Simulation summary

Compound  Space group  System  Theory  Result
Al3As2Sb  #1  -  HSE06  theoretical largest Eg near the Fermi energy 1.645 eV; theoretical E_LUMO − E_HOMO 1.645 eV
AgBC4N4  #215  Pt(B) center, 1 in 4  PBE0  theoretical largest Eg near the Fermi energy 4.955 eV; theoretical E_LUMO − E_HOMO 0.000 eV; cell spin magnetic moment 1 Bohr magnetons; largest single-site spin moment (m_max) 0.137 Bohr magnetons